{"formula": "Al2Bi6Ca5", "sg": "Pbam", "xc": "r2SCAN+rVV10, quasi-harmonic to first order", "r²SCAN mean coefficient of linear thermal expansion (CLTE) between 300 and 1000 K [ppm/°C]": 16.5, "(∂P/∂T)_V at room temperature (r2SCAN) [MPa/K]": 1.80, "average Grüneisen parameter at room temperature (r2SCAN)": 1.38, "α_V/3 at room temperature (r2SCAN) [ppm/°C]": 16.0}
{"formula": "wurtz-stannite Cu2MgS4Si", "xc": "r2SCAN+rVV10, quasi-harmonic to first order", "r²SCAN mean coefficient of linear thermal expansion (CLTE) between 300 and 1000 K [ppm/°C]": 9.6, "(∂P/∂T)_V at room temperature (r2SCAN) [MPa/K]": 2.05, "average Grüneisen parameter at room temperature (r2SCAN)": 1.06, "α_V/3 at room temperature (r2SCAN) [ppm/°C]": 8.5}